Simulation summary

When a neutral Sr vacancy (site 3 of 3) in Sr3CaFe4O12 (Amm2) (40-atom cell, from the pure elements) is calculated with HSE06 (remark: doubtful: it includes the strain energy of another functional's geometry), the energy of formation is 9.56 eV.